Simulation summary

When Th2AmAs3 (Immm, No. 71) is calculated with r2SCAN+rVV10, the 4s-projected electron count per As site in the occupied bands is 1.4, the band center ε_4s − EF of occupied As states is -10.78 eV, the 4p-projected electron count per As site in the occupied bands is 3.6 and the band center ε_4p − EF of occupied As states is -2.88 eV. We ran r2SCAN+U+rVV10 on C7H13FeNO9 (P-1, No. 2) and found that its average volume per atom is 9 Å³ per atom.